Computed values

B in place of Ge at the interface of NiGe(001) on Ge(001), 1.03×10¹⁴ per cm²; HSE06 hybrid DFT (remark: another sort of site lies lower; the contact is strongly strained; an idealized interface; the same calculation in r2SCAN failed its lab check); energy on the substitutional site in the interior of Ge relative to the main interface site: 0.46 eV; energy at the substitutional site in the third Ge atomic layer relative to the main interface site: 0.12 eV; interfacial interstitial energy relative to the main interface site: -0.28 eV; E_rel (Ge site, NiGe atomic layer 2, main interface site = 0): 0.00 eV; E(Ge site, bulk NiGe) − E(main interface site): 0.96 eV